* SiOCH, modeled as methylated amorphous SiO2 with 2.8 Si-CH3 and 1.4 OH per nm², reaction O-H* + Ru(tmm)(CO)3 → O-Ru(CO)3(tmm·H)* (Ru(tmm)(CO)3 = tricarbonyl(trimethylenemethane)ruthenium) at a full inhibitor layer of butyltrihydroxysilane (bound by Si(nBu)(OH)3 → SiC4H11O3* + H*; 2.8 per nm²), less one molecule per cell,, 1.45 nm² cell: rev-vdW-DF2//r2SCAN+rVV10 (remark: not checked against measurements; a higher saddle may lie on the way; a surface atom is drawn up, over an unknown barrier; an unconfirmed saddle; one patch of a glass that a learned potential made; the slab may have a lower form) transition-state energy referenced to the reactants at infinite separation 1.08 eV, surface reaction barrier starting from the adsorbed state 1.75 eV, shift of the transition-state energy by the inhibitor, inhibited less uninhibited surface, each at its best site 0.61 eV